Calculated properties

AuAl₃P₄ (space group P3m1) by r²SCAN → lowest optical phonon at the zone centre (negative if imaginary) 50.95 cm⁻¹
NaAgIn₂S₄ (space group I4̄), on the lattice of NaAgGa2S4 by LDA → calculated band gap 1.26 eV
NiC₂N₂SeS (space group Cm), +1.5% uniaxial strain along [010] by PBEsol+DMFT → largest lasting moment of a d shell in the paramagnet 1.755 μB, largest instantaneous moment of a d shell 1.839 μB
Ag₂GaSn (space group P4/mmm) by r²SCAN → lattice constant a 4.247 Å, lattice constant c 4.301 Å, density 8.650 g/cm³, mean distance to the nearest neighbour 3.003 Å
Cu₄Sn (space group I4/m), -0.8% biaxial strain in the (001) plane by HSE06 → lowest optical phonon at the zone centre (negative if imaginary) 96.69 cm⁻¹
ZrPdIn₅ (space group P4/mmm) by PBEsol → lowest optical phonon at the zone centre (negative if imaginary) 71.80 cm⁻¹, resistivity from phonons at 300 K (in the basal plane) 29.96 μΩ cm, resistivity from phonons at 300 K (along c) 61.29 μΩ cm, electron-phonon coupling constant λ 0.718, electrons' mean free path at 300 K 4.716 nm
Ga₃AlN₄ (space group Amm2), +1.5% uniaxial strain along [001] by r²SCAN → energy relative to the unstrained cell 1.337 meV/atom, uniaxial stress, positive in tension 2.741 GPa
Li₂HgI₄ (space group P4̄2m) by LDA → hole mass (harmonic mean over directions) 0.503 m_e, shear modulus (Hill average) 6.13 GPa, Young's modulus (Hill average) 16.43 GPa, elastic constant C11 21.23 GPa, elastic constant C12 13.58 GPa
Al₃PAsSb (space group C222), on the lattice of Ga3PAsSb by r²SCAN → mean distance to the nearest neighbour 2.456 Å, mean distance from the Al site to its 4 nearest neighbours 2.493 Å
Nb₂WAlC₂ (space group P6₃mc) by PET-OMAD-S (machine-learned potential) (remark: without LO-TO splitting) → highest zone-center phonon 646 cm⁻¹
Ca₄Pt (space group P2/m) by PBEsol → density 3.344 g/cm³, mean distance to the nearest neighbour 2.771 Å, lattice constant a 6.468 Å, lattice constant b 4.147 Å, lattice constant c 6.585 Å, β of the conventional cell 92.71 °
Cd2HgZn2Te5 (space group R3m) by PBEsol (remark: doubtful: the gap is so narrow that the bands may be inverted) → electron effective mass 0.03 electron masses
Cu₂InGaS₄ (space group I4̄), on the lattice of Cu2InGaSe4 by GW (G0W0 from PBEsol) → calculated band gap 2.06 eV
Ag₂ZnPbTe₄ (space group I4̄2m), at 4 GPa by MACE-MPA-0 (machine-learned potential) (remark: without LO-TO splitting) → highest zone-center phonon 201 cm⁻¹
Zr2AuC (space group P63/mmc) by r²SCAN+SOC → density of states within about 0.2 eV of the Fermi level 0.772 states/eV per atom
PbCdS₂ (space group R3̄m) by r²SCAN → volume 23.3 Å³ per atom